DFT results

[r²SCAN ΔSCF] monoclinic ZrO2 (space group P21/c), Se on O's site, charge 0, on the O site with 3 Zr at 2.05 to 2.16 Å, atom: Zr with 6 O at 2.05 to 2.36 Å and 1 Se at 2.48 Å, 2.5 Å from the defect (remark: such values missed their lab check, which had only other elements): Zr 3d BE shift vs. pristine crystal = -0.46 eV, initial-state component of the zirconium 3d XPS chemical shift, referenced to the defect-free host = -0.21 eV, final-state relaxation contribution to the Zr 3d BE shift from the perfect-lattice value = -0.25 eV